Computed values

| compound | space group | case | functional | result |
|---|---|---|---|---|
| Co4HfZrSi4 | C2/m | +3.6% shear strain between [001] and [010] | PBE | mean distance to the nearest neighbour 2.358 Å; shortest distance from Hf to its first shell of neighbours 2.845 Å; longest distance from Hf to its first shell of neighbours 3.051 Å |
| Zr2S3Te | Pmn21 | on the lattice of Mo2S3Te | rev-vdW-DF2 | mean distance to the nearest neighbour 2.539 Å; mean distance from the Zr site to its 6 nearest neighbours 2.615 Å |
| VFe2Al | Fm-3m | -4.5% uniaxial strain along [001], other dimensions held | PBEsol | mean distance to the nearest neighbour 2.406 Å; shortest distance from Al to its first shell of neighbours 2.406 Å; longest distance from Al to its first shell of neighbours 2.406 Å |
| antiperovskite Co3GaN | - | on the lattice of Cr3GaN | PBEsol | mean distance to the nearest neighbour 2.045 Å; mean distance from the Co site to its 2 nearest neighbours 1.889 Å |